First-principles data

* CrTiSiN (space group R3m), (11-20) face, 5.8 Å thick: r2SCAN meta-GGA specific surface energy 1.71 J/m^2